DFT results

DFT (r2SCAN) predicts that Ca2Zn3S4Se (space group No. 119) has a CBM effective mass of 0.28 m₀.
DFT (r2SCAN) gives LaAuO (space group No. 129) (remark: doubtful) a CBM effective mass of 0.32 m₀.
DFT (r2SCAN) predicts that Y4GaN5 (space group Immm) (remark: doubtful) has a CBM effective mass of 0.30 m₀.
SG4 gives Cs2LaBiS4 (space group No. 10) a CBM effective mass of 0.39 m₀.